At the rev-vdW-DF2 on r2SCAN+rVV10 geometries level, one Mn atom on free-standing monolayer h-BN with a single B vacancy, at 6% biaxial tension (remark: not checked against measurements) shows a permeation barrier across the sheet, referenced to the landing site of 0.02 eV.
According to HSE06+rVV10 on r2SCAN+rVV10 geometries, one Rh atom on free-standing monolayer GaS with one S vacancy in the upper face (remark: not checked against measurements; a trap on the path costs more to leave; from below, a trap on the path costs more to leave; leaving the opening costs more) has an Eb(top→bottom) through the sheet, referenced to the landing site of 2.31 eV and an Ea for penetration of the sheet from below, from the landing site of 0.28 eV.
According to RPBE on r2SCAN+rVV10 geometries, one Ni atom on free-standing monolayer 1T-HfSe2 with one Se vacancy in the upper face (remark: not checked against measurements) has an Eb(top→bottom) through the sheet, referenced to the landing site of 1.33 eV and an Ea for penetration of the sheet from below, from the landing site of 1.28 eV.
According to HSE06+rVV10 on r2SCAN+rVV10 geometries, free-standing defect-free H-phase MoS2 monolayer with one Mo adatom, at 2% biaxial tensile strain (remark: not checked against measurements; a trap on the path costs more to leave; assumes that the spin changes freely) has a permeation barrier across the sheet, referenced to the landing site of 0.80 eV.
According to RPBE on r2SCAN+rVV10 geometries, free-standing monolayer 1H-MoS2 with a 21.8°, Mo-Mo-bonded 5-7 tilt boundary and one adsorbed Cu atom (remark: not checked against measurements; leaving the opening costs more) has a permeation barrier across the sheet, referenced to the landing site of 1.31 eV and a penetration barrier through the sheet from the most stable site of 1.27 eV.
According to rev-vdW-DF2, lone palladium adatom on suspended monolayer 1H-TaS2 with one oxygen dopant replacing an S atom of the upper face (remark: not checked against measurements; a trap on the path costs more to leave) has an Eb(top→bottom) through the sheet, referenced to the landing site of 2.52 eV and an Ea for penetration of the sheet from below, from the landing site of 2.79 eV.
At the RPBE-D3(0) on r2SCAN+rVV10 geometries level, a single S atom interacting with a free-standing graphene sheet with one C vacancy (remark: r2SCAN+rVV10 missed the one such barrier measured; only between two bound sites, not for getting free; partly strain, at r2SCAN+rVV10's lattice constant) shows an activation energy for crossing the sheet from the site where it lands of 2.78 eV.
According to HSE06+rVV10 on r2SCAN+rVV10 geometries, Co (single atom) / free-standing pristine 1L GaSe (remark: not checked against measurements; a trap on the path costs more to leave) has a permeation barrier across the sheet, referenced to the landing site of 0.05 eV.
At the HSE06+rVV10 on r2SCAN+rVV10 geometries level, one V atom on a free-standing octahedral (1T) PtSe2 monolayer missing one Se atom from its upper face (remark: not checked against measurements) shows an Eb(top→bottom) through the sheet, referenced to the landing site of 2.34 eV and an Ea for penetration of the sheet from below, from the landing site of 0.28 eV.
According to r2SCAN+rVV10, a single Ti adatom on freestanding graphene with one C vacancy, lattice expanded 4% in both in-plane directions (remark: not checked against measurements; the saddle is unconfirmed; leaving the opening costs more) has a permeation barrier across the sheet, referenced to the landing site of 2.78 eV.
At the RPBE on r2SCAN+rVV10 geometries level, one Ca atom on freestanding graphene with a single C vacancy surrounded by 3 substitutional N atoms in place of its rim atoms (remark: not checked against measurements) shows a permeation barrier across the sheet, referenced to the landing site of 4.76 eV.
According to rev-vdW-DF2 on r2SCAN+rVV10 geometries, one Fe atom on a free-standing pristine SnS2 monolayer with the octahedral 1T structure (remark: not checked against measurements; assumes that the spin changes freely) has a permeation barrier across the sheet, referenced to the landing site of 1.81 eV.
At the r2SCAN+rVV10 level, single antimony adatom on a suspended pristine graphene membrane (remark: not checked against measurements; assumes that the spin changes freely) shows a permeation barrier across the sheet, referenced to the landing site of 11.69 eV.
At the rev-vdW-DF2 level, one Zr atom on free-standing monolayer 1H-TaS2 with one Ta vacancy (remark: not checked against measurements; a trap on the path costs more to leave; leaving the opening costs more) shows a permeation barrier across the sheet, referenced to the landing site of 0.02 eV.
According to r2SCAN+rVV10, single Co atom on suspended graphene with a one-ring pore (six C atoms removed) and N substituted at its 6 rim sites (remark: not checked against measurements; the atom falls into the opening, which then holds it; leaving the opening costs more) has a permeation barrier across the sheet, referenced to the landing site of 0.00 eV.
At the r2SCAN+rVV10 level, one Au atom on free-standing monolayer 1H-MoS2 with one S vacancy in the upper face, at 2% biaxial tension (remark: not checked against measurements) shows an Eb(top→bottom) through the sheet, referenced to the landing site of 5.28 eV and an Ea for penetration of the sheet from below, from the landing site of 3.12 eV.
According to HSE06+rVV10 on r2SCAN+rVV10 geometries, lone antimony adatom on suspended monolayer 1H-WS2 with one oxygen dopant replacing an S atom of the upper face (remark: not checked against measurements; assumes that the spin changes freely) has an Eb(top→bottom) through the sheet, referenced to the landing site of 6.82 eV and an Ea for penetration of the sheet from below, from the landing site of 6.71 eV.
According to r2SCAN+rVV10, one Ir atom on free-standing monolayer h-BN with a 21.8° tilt boundary of pentagons and heptagons, with N-N bonds (remark: not checked against measurements; a trap on the path costs more to leave; from below, a trap on the path costs more to leave; the highest hop lies on one face, not in the crossing) has an Eb(top→bottom) through the sheet, referenced to the landing site of 1.12 eV and an Ea for penetration of the sheet from below, from the landing site of 1.41 eV.
At the rev-vdW-DF2 on r2SCAN+rVV10 geometries level, Mo (single atom) / free-standing pristine 1L GaSe (remark: not checked against measurements; the top is a crossing of two electronic states; a trap on the path costs more to leave; assumes that the spin changes freely) shows a permeation barrier across the sheet, referenced to the landing site of 0.20 eV.
According to RPBE on r2SCAN+rVV10 geometries, single Ni atom on suspended graphene with a one-ring pore (six C atoms removed) and O substituted at its 6 rim sites (remark: not checked against measurements; the saddle is unconfirmed; assumes that the spin changes freely) has a permeation barrier across the sheet, referenced to the landing site of 1.26 eV and a penetration barrier through the sheet from the most stable site of 0.93 eV.
At the r2SCAN+rVV10 level, one Cr atom on free-standing monolayer 1H-MoTe2 with one Mo vacancy (remark: not checked against measurements; a trap on the path costs more to leave; leaving the opening costs more) shows a permeation barrier across the sheet, referenced to the landing site of 0.12 eV.
According to HSE06+rVV10 on r2SCAN+rVV10 geometries, individual Hf atom on free-standing graphene with a pore-6 defect (six atoms of one ring removed), its 6 edge atoms each decorated with a single H (remark: not checked against measurements; a trap on the path costs more to leave) has a permeation barrier across the sheet, referenced to the landing site of 0.95 eV.
At the HSE06+rVV10 on r2SCAN+rVV10 geometries level, one Mg atom on free-standing graphene with a single C vacancy whose 3 rim atoms are replaced by N (remark: not checked against measurements; leaving the opening costs more) shows a permeation barrier across the sheet, referenced to the landing site of 2.02 eV.
At the HSE06+rVV10 on r2SCAN+rVV10 geometries level, lone molybdenum adatom on suspended monolayer 1H-MoTe2 with one oxygen dopant replacing an Te atom of the upper face (remark: not checked against measurements; a trap on the path costs more to leave; from below, a trap on the path costs more to leave) shows an Eb(top→bottom) through the sheet, referenced to the landing site of 1.54 eV and an Ea for penetration of the sheet from below, from the landing site of 0.62 eV.